Calculated properties

With SCAN, we obtain for the (11-20) ordered Ga0.2Al0.8P surface [R3m] (5.8 Å thick film) an electron affinity (EA) of 5.13 eV.

With PBEsol+U, we obtain for the (11-20) TiO surface [P-6m2] (4.2 Å thick film) (remark: doubtful: it includes the strain energy of another functional's geometry) an E_surf of 2.42 J/m2.